- MgCu2SnSe4 (magnesium copper tin selenide) (space group P-42m, No. 111), Se-site I (I_{Se}), 3.12% I substitution: optPBE-vdW electronic DOS in a window of about ±0.4 eV centered on the Fermi energy 0.133 states/eV per atom
- monoclinic wolframite-type copper tungstate (010) surface, slab thickness = 16.6 Å: r2SCAN (remark: not the ground state) IP 7.67 eV
- MgSi2O5 (001) surface (space group Cmcm, No. 63), slab thickness = 19.2 Å: rVV10 IP 7.37 eV
- Zr-Ti-Mo-Pd compound ZrTiMoPd (space group F-43m, No. 216), neutral Ti vacancy defect (Vac_{Ti}), 32-atom supercell, elemental reference states: PET-OMat-S (machine-learned potential) formation energy 3.33 eV